Compound; Symmetry; Case; Functional; Maximum spin magnetic moment on a single atom [Bohr magnetons]
AgCr₂S₄; Fd3̄m, No. 227; ↑↑ spin arrangement; HSE06; 3.022